- clean Ge(001)-2×1, reaction InCl3(g) → InCl2* + Cl* (dissociative adsorption; the two halves go to neighbouring atoms of two dimers in one row) at whichever two nearby dimer atoms give the lowest path (bare Ge and bare Ge), 2.56 nm² cell: transition-state theory on RPBE//r2SCAN+rVV10 (remark: r2SCAN+rVV10 missed its lab check on barriers; a lower path may exist; a state with two lone dangling bonds may have a lower, spin-polarized form; the saddle may be that of another motion) base-10 logarithm of the rate constant (s⁻¹) at 300 °C, with the adsorbed state as the initial state 9.5, base-10 logarithm of the rate constant (s⁻¹) at 400 °C, with the adsorbed state as the initial state 10.1, base-10 logarithm of the rate constant (s⁻¹) at 500 °C, with the adsorbed state as the initial state 10.4
- hydroxylated rutile SnO2(110), with 4.7 terminal OH and 4.7 bridging OH per nm², reaction O-H* + SnCl2 → O-SnCl* + HCl (first ligand exchange), 1.29 nm² cell: transition-state theory on RPBE//r2SCAN+rVV10 (remark: r2SCAN+rVV10 missed its lab check on barriers; a lower path may exist; other bonds change too; sensitive to the slab's thickness) base-10 logarithm of the rate constant (s⁻¹) at 100 °C, with the adsorbed state as the initial state 1.2, base-10 logarithm of the rate constant (s⁻¹) at 200 °C, with the adsorbed state as the initial state 3.7, base-10 logarithm of the rate constant (s⁻¹) at 300 °C, with the adsorbed state as the initial state 5.3, base-10 logarithm of the rate constant (s⁻¹) at 400 °C, with the adsorbed state as the initial state 6.4
- α-quartz SiO2(10-10) with a vicinal silanol density of 7.6 nm⁻², etch step (*O)2SiF2 + HF(g) + H2O(g) → (*O)SiF3 + *OH + H2O(g) (HF breaking the Si-O back bond, with H2O as the proton's relay; once the site has reacted with 1 HF), 1.31 nm² cell: transition-state theory on HSE06-D3(BJ)//r2SCAN+rVV10 with a CCSD(T) cluster correction (remark: r2SCAN+rVV10 missed its lab check on barriers; a lower path may exist) log10 of the forward rate constant (s⁻¹) at 25 °C, starting from the adsorbed reactant -11.7, log10 of the forward rate constant (s⁻¹) at 250 °C, starting from the adsorbed reactant -2.1, log10 of the forward rate constant (s⁻¹) at 600 °C, starting from the adsorbed reactant 3.0
- β-Si3N4(0001) surface with 6.0 NH2/nm² and 6.0 NH/nm², reaction N-H* + SiH3Cl → N-SiH3* + HCl (first ligand exchange), 1.50 nm² cell: transition-state theory on HSE06-D3(BJ)//r2SCAN+rVV10 with a ωB97M-V cluster correction (remark: r2SCAN+rVV10 missed its lab check on barriers; the products lie above the transition state; this method's largest rise lies between other states) log10(k/s⁻¹) for barrier crossing from an intermediate at 100 °C 5.8, log10(k/s⁻¹) for barrier crossing from an intermediate at 200 °C 7.2, log10(k/s⁻¹) for barrier crossing from an intermediate at 300 °C 8.2, log10(k/s⁻¹) for barrier crossing from an intermediate at 400 °C 8.8
- otherwise clean Si0.5Ge0.5(001)(2×1) of an unrelaxed epilayer lattice-locked to silicon, −2.0% biaxial strain, reaction AsH* → As* + H* (decomposition of an adsorbed fragment; the group's H moves to a surface Si atom that is two bonds from its site) bridging the two atoms of one dimer (Si and Si), 2.36 nm² cell: transition-state theory on rev-vdW-DF2//r2SCAN+rVV10 (remark: r2SCAN+rVV10 missed its lab check on barriers; one random arrangement of the alloy) log10 k (k in s⁻¹) at 400 °C 9.1, log10 k (k in s⁻¹) at 600 °C 10.0, log10 k (k in s⁻¹) at 800 °C 10.5, log10 k (k in s⁻¹) at 1000 °C 10.9
- zinc-blende ZnS(110) surface at a H2S coverage of one per top Zn, with one third of the H2S present as SH + H, reaction S-H* + InMe3 → S-InMe2* + CH4 (first ligand exchange), 1.22 nm² cell: transition-state theory on rev-vdW-DF2//r2SCAN+rVV10 (remark: r2SCAN+rVV10 missed its lab check on barriers) base-10 logarithm of the rate constant (s⁻¹) at 100 °C, with the adsorbed state as the initial state 10.3, base-10 logarithm of the rate constant (s⁻¹) at 200 °C, with the adsorbed state as the initial state 10.8, base-10 logarithm of the rate constant (s⁻¹) at 300 °C, with the adsorbed state as the initial state 11.2, base-10 logarithm of the rate constant (s⁻¹) at 400 °C, with the adsorbed state as the initial state 11.4
- Ge(001)-(2×1) with all other surface sites capped by H, reaction F* + H* → HF(g) (recombinative desorption) at neighbouring atoms of two dimers in one row (Ge-F and Sn-H), 2.56 nm² cell: transition-state theory on HSE06-D3(BJ)//r2SCAN+rVV10 (remark: r2SCAN+rVV10 missed its lab check on barriers) log10 k (k in s⁻¹) at 300 °C -1.4, log10 k (k in s⁻¹) at 400 °C 0.8, log10 k (k in s⁻¹) at 500 °C 2.4
- α-AlF3(01-12) with an added AlF3 monomer, ligand transfer F* + Hhfac → hfac* + HF, which hands hfac to the added Al atom (originally bonded to 5 F), 1.92 nm² cell: transition-state theory on r2SCAN+rVV10 (remark: this method missed its lab check on barriers; a higher saddle may lie on the way; a lower path may exist; the barrier may be largely the molecule's release from another site; the products lie above the transition state) base-10 logarithm of the forward rate constant in s⁻¹ at 150 °C, with the adsorbed state as the initial state -11.8, base-10 logarithm of the forward rate constant in s⁻¹ at 250 °C, with the adsorbed state as the initial state -7.1, base-10 logarithm of the forward rate constant in s⁻¹ at 350 °C, with the adsorbed state as the initial state -4.0
- otherwise bare β2(2×4)-reconstructed InAs(001) surface, reaction CH3* + H* → CH4(g) (recombinative desorption) at a threefold atom at the trench's edge and the dimer atom that it bears (In-CH3 and As-H), 2.96 nm² cell: transition-state theory on HSE06-D3(BJ)//r2SCAN+rVV10 (remark: r2SCAN+rVV10 missed its lab check on barriers; a higher saddle may lie on the way) log10 k (k in s⁻¹) at 400 °C 0.6, log10 k (k in s⁻¹) at 550 °C 2.9, log10 k (k in s⁻¹) at 700 °C 4.5
- clean silver (111) surface, reaction W(CO)6 → W(CO)5* + CO* (dissociative adsorption), 1.15 nm² cell: transition-state theory on r2SCAN+rVV10 (remark: this method missed its lab check on barriers) base-10 logarithm of the rate constant (s⁻¹) at 300 °C, with the adsorbed state as the initial state 4.9, base-10 logarithm of the rate constant (s⁻¹) at 400 °C, with the adsorbed state as the initial state 5.9
- hydroxylated monoclinic HfO2(-111), with 2.3 terminal OH and 2.3 bridging OH per nm², reaction O-H* + GeBr4 → O-GeBr3* + HBr (first ligand exchange), 1.31 nm² cell: transition-state theory on rev-vdW-DF2//r2SCAN+rVV10 (remark: r2SCAN+rVV10 missed its lab check on barriers; other bonds change too; the products lie above the transition state) log10(k/s⁻¹) for barrier crossing from an intermediate at 400 °C 9.0
- GaN(10-10), with one NH2 on each top Ga and one H on each top N, reaction N-H* + Ga(NMe2)3 → N-Ga(NMe2)2* + HNMe2 (first ligand exchange), 0.99 nm² cell: transition-state theory on rev-vdW-DF2//r2SCAN+rVV10 (remark: r2SCAN+rVV10 missed its lab check on barriers; the products lie above the transition state) base-10 logarithm of the rate constant (s⁻¹) at 100 °C, with the adsorbed state as the initial state 4.4, base-10 logarithm of the rate constant (s⁻¹) at 200 °C, with the adsorbed state as the initial state 6.2, base-10 logarithm of the rate constant (s⁻¹) at 300 °C, with the adsorbed state as the initial state 7.4, base-10 logarithm of the rate constant (s⁻¹) at 400 °C, with the adsorbed state as the initial state 8.3